{"compound": "Al2Pd2Y", "space_group": "P4/nmm", "method": "r2SCAN", "interband contribution to ε_2 at 3 eV": 4.2, "interband contribution to ε_2 at 5 eV": 6.9}
{"compound": "AlScLa2S6", "space_group": "P2_1/c", "method": "r2SCAN", "pressure coefficient of the band gap dE_g/dP [meV/GPa]": 15.6, "calculated dE_g/d ln V [eV]": -1.29, "calculated dE_g^dir/d ln V [eV]": -1.29, "hydrostatic bulk modulus [GPa]": 82.9}
{"compound": "Ga3Pd2RuMg3", "space_group": "P-62m", "method": "r2SCAN", "average volume per atom [A^3/atom]": 16.1}
{"compound": "PuLaLi2O2Se2", "space_group": "P4mm", "method": "r2SCAN", "magnitude of C_Q(La) [MHz]": 42.1, "highest-frequency La NQR line [MHz]": 8.98, "V_zz(O) [×10²¹ V/m²]": -1.44, "EFG asymmetry parameter η at the O site": 0.68, "magnitude of C_Q(O) [MHz]": 0.889, "highest-frequency O NQR line [MHz]": 0.248}
{"compound": "MnCl2·2H2O", "space_group": "C2/m", "method": "r2SCAN+U+rVV10", "magnitude of C_Q(O) [MHz]": 9.78, "highest-frequency O NQR line [MHz]": 2.76, "V_zz(H) [×10²¹ V/m²]": 3.79, "EFG asymmetry parameter η at the H site": 0.14, "magnitude of C_Q(H) [MHz]": 0.262, "highest-frequency H NQR line [MHz]": 0.206}
{"compound": "InPbBrF2", "space_group": "P2_1/m", "method": "r2SCAN+rVV10", "electron density-of-states effective mass [mₑ]": 1.6, "N_C (300 K) [per cm³]": 5.1e+19, "splitting between the lowest and second-lowest conduction bands [eV]": 0.00, "m_h [mₑ]": 2.6, "hole density-of-states effective mass [mₑ]": 6.5, "VB effective density of states at 300 K [per cm³]": 4.2e+20}
{"compound": "SrAl2O4", "space_group": "P21", "method": "r2SCAN", "stiffness matrix element C11 [GPa]": 168, "stiffness matrix element C12 [GPa]": 72.9, "stiffness matrix element C13 [GPa]": 56.2, "stiffness matrix element C22 [GPa]": 145, "stiffness matrix element C23 [GPa]": 41.5, "stiffness matrix element C33 [GPa]": 135}
{"compound": "Fe4O5F3", "space_group": "Pc", "method": "r2SCAN+U", "electron density-of-states effective mass [mₑ]": 12, "N_C (300 K) [per cm³]": 1e+21, "E(next same-spin CB) − E(lowest CB) [eV]": 0.00, "m_h [mₑ]": 7.8, "hole density-of-states effective mass [mₑ]": 10, "VB effective density of states at 300 K [per cm³]": 8.4e+20}
{"compound": "Au6CaSr2", "space_group": "P6/mmm", "method": "r2SCAN", "V_zz(Sr) [×10²¹ V/m²]": 0.51, "EFG asymmetry parameter η at the Sr site": 0.00, "magnitude of C_Q(Sr) [MHz]": 3.74, "highest-frequency Sr NQR line [MHz]": 0.624, "V_zz(Ca) [×10²¹ V/m²]": -0.29, "EFG asymmetry parameter η at the Ca site": 0.00}
{"compound": "Nd5O10Te2Cl3", "space_group": "C2/m", "method": "r2SCAN", "modulus of rigidity (G) [GPa]": 27.6, "modulus of elasticity [GPa]": 71.6, "negative ratio of transverse to axial strain": 0.30, "ρ_calc [g cm⁻³]": 5.60, "hydrostatic bulk modulus [GPa]": 50.7, "A_U": 2.5}
{"compound": "Zn12Ba", "space_group": "I4/mmm", "method": "r2SCAN", "ε_1 at 633 nm": -23, "dielectric loss factor ε″ at 633 nm wavelength": 38}
{"compound": "CoFeZrGe2", "space_group": "I-4m2", "method": "r2SCAN", "ħω_p [eV]": 2.83, "root-mean-square Fermi velocity [×10⁵ m/s]": 3.33, "electrical resistivity times electron MFP [×10⁻¹⁶ Ω m²]": 21.9, "minimum plasma frequency [eV]": 2.71, "max. plasma freq. [eV]": 3.05, "ρ × λ (best axis) [×10⁻¹⁶ Ω m²]": 21.6}